Computed values

[r²SCAN] Ag3(AsO4)2 (P1): electron DOS effective mass = 3.9 m_e, effective density of states for electrons at T = 300 K = 1.9e+20 cm⁻³, energy offset of the next same-spin conduction band = 0.14 eV, energy separation to the opposite-spin conduction band minimum = 0.06 eV, hole mass = 3.6 m_e, m_dh* = 3.3 m_e
[r²SCAN] Gd3Tl5 (Cmcm): 6p-projected electron count per Tl site in the occupied bands = 2.0, Tl 6p-band center vs. E_F (occupied states) = -2.37 eV
[r²SCAN] Sc4Ag3Sn (P4/mmm): electronic density of states N(E_F) with SO coupling = 0.75 per eV per atom
[r2SCAN+rVV10] MnIn4SnSe8 (R3m): 3d-projected electron count per Mn site in the occupied bands = 5.3, Mn 3d-band center vs. E_F (occupied states) = -3.71 eV, 5s-projected electron count per In site in the occupied bands = 1.0, In 5s-band center vs. E_F (occupied states) = -6.76 eV, 5p-projected electron count per In site in the occupied bands = 1.6, 5s-projected electron count per Sn site in the occupied bands = 1.8
[r2SCAN+rVV10 shifted to the HSE06 gap] Cs2ThBr4Cl2 (C2/m): refractive index n at 589 nm for polarisation normal to (100) = 1.80, index of refraction along b at a wavelength of 589 nm = 1.83, refractive index n_c at 589 nm = 1.83
[r²SCAN] Ti5Re4Rh (P4/mmm): 3d-projected electron count per Ti site in the occupied bands = 2.9, Ti 3d-band center vs. E_F (occupied states) = -2.00 eV, 5d-projected electron count per Re site in the occupied bands = 6.1, Re 5d-band center vs. E_F (occupied states) = -2.13 eV, 4d-projected electron count per Rh site in the occupied bands = 8.3, Rh 4d-band center vs. E_F (occupied states) = -3.18 eV
[r²SCAN] Ba5Bi2O9(O2) (C2): effective electron mass at 10° to the c direction = 0.82 m_e, b-axis electron effective mass = 1.2 m_e, electron eff. mass (10° off the (100) normal) = 1.6 m_e
[r²SCAN] Mg6AlSn (Amm2): theoretical energy gap including spin-orbit interaction = 0.00 eV
[r2SCAN+rVV10] SrSnS2 (Cm): minimum tin–sulfur bond distance d_min = 2.59 Å, minimum strontium–sulfur bond distance d_min = 2.98 Å
[HSE06] C3H4KN9O3 (P-1): theoretical minimum direct band gap = 3.64 eV, theoretical energy gap including spin-orbit interaction = 3.64 eV
[r²SCAN] LaPd2Ge2 (P4/nmm): 4s-projected electron count per Ge site in the occupied bands = 1.4, Ge 4s-band center vs. E_F (occupied states) = -8.77 eV, 4p-projected electron count per Ge site in the occupied bands = 2.8, Ge 4p-band center vs. E_F (occupied states) = -3.08 eV
[r2SCAN+rVV10] Ba2RhPt3Bi4 (P-4m2): theoretical energy gap including spin-orbit interaction = 0.00 eV
[r²SCAN] YFeAl (Imma): electronic DOS at the Fermi energy = 0.55 per eV per atom
[r²SCAN] Ba2SrAl2Ge2 (Immm): ρλ along the worst axis = 478 ×10⁻¹⁶ Ω m²
[r²SCAN] YCu2O4 (C2/c): C46 = -6.7 GPa
[r²SCAN] Cu3Au2 (C2/m): 3d-projected electron count per Cu site in the occupied bands = 9.8, Cu 3d-band center vs. E_F (occupied states) = -2.61 eV, 5d-projected electron count per Au site in the occupied bands = 9.7, Au 5d-band center vs. E_F (occupied states) = -4.93 eV